## Pt3Se4 [I41/amd]
HISS results
DOS within ~0.4 eV of EF: 0.141 states/eV per atom